tetragonal Ba₂Pt₃InGa₄ in No. 115 by r2SCAN meta-GGA → interband ε2 (3 eV) 8.5, interband ε2 (5 eV) 6.1
monoclinic LiMnBr₃ in No. 11 by r²SCAN+U+rVV10 → largest spin moment within a sphere 4.49 μB
orthorhombic LaRhBi in No. 62 by r2SCAN meta-GGA → electrons per atom (filled shells, Bi 6s) 1.6, band centre from the Fermi level (filled shells, Bi 6s) -11.14 eV, electrons per atom (filled shells, Bi 6p) 3.3, band centre from the Fermi level (filled shells, Bi 6p) -2.95 eV
Cr4PtGa17 in F-43m by r2SCAN meta-GGA → electrons per atom (filled shells, Ga 4p) 2.0, band centre from the Fermi level (filled shells, Ga 4p) -3.82 eV
tetragonal Ti₂Mn₃Al in No. 123 by r2SCAN meta-GGA → absorption of a small sphere in water (400 to 700 nm) 14 μm²/μm³, absorption of a small sphere in water (700 to 1350 nm) 6.2 μm²/μm³
tetragonal Mg₄Ag₃Al in No. 123 by r2SCAN meta-GGA → mean Bader charge (Mg) 1.55 e, mean Bader charge (Ag) -1.60 e, mean Bader charge (Al) -1.40 e
hexagonal CaZnSi in No. 194 by r2SCAN meta-GGA → states at the Fermi level per eV per atom of its element (Ca 3d) 0.32, states at the Fermi level per eV per atom of its element (Zn 3d) 0.010, states at the Fermi level per eV per atom of its element (Si 3p) 0.21
rhombohedral Cs₂CeV₃F₁₂ in No. 166 by HSE06 hybrid DFT → sizes of the largest moments within atomic spheres (V) 2.02 μB, sizes of the largest moments within atomic spheres (Ce) 0.94 μB
Rb2PbCr2O8 in R-3m by r²SCAN shifted to the HSE06 gap → refractive index at 589 nm (across c) 2.16, refractive index at 589 nm (along c) 2.09
triclinic C₂₀H₂₀F₄N₈O₁₀ in No. 2 by r²SCAN+rVV10 → mean Bader basin volume (C) 7.0 Å³, mean Bader basin volume (H) 4.3 Å³, mean Bader basin volume (O) 16.7 Å³, mean Bader basin volume (N) 13.2 Å³, mean Bader basin volume (F) 15.0 Å³
orthorhombic Mg₈Ga₃Ge₂ in No. 65 by r2SCAN meta-GGA → absorption of a small sphere in water (400 to 700 nm) 9.2 μm²/μm³, absorption of a small sphere in water (700 to 1350 nm) 4.2 μm²/μm³
orthorhombic Cs₂CoVS₄ in No. 70 by r²SCAN+rVV10 shifted to the HSE06 gap → refractive index at 589 nm (along a) 2.64, refractive index at 589 nm (along b) 2.16, refractive index at 589 nm (along c) 2.13